Computed values

1. chalcopyrite-type zinc germanium phosphide, (110) surface plane: r2SCAN ionization potential (IP) 5.55 eV